Simulation summary

r²SCAN+rVV10 predicts that CsK2Au3Bi2 (space group R-3m) has a theoretical VBM–CBM gap of 0.98 eV.

HSE06 predicts that tetragonal SrMgB12 (space group P4/mmm, no. 123) has a theoretical VBM–CBM gap of 0.75 eV.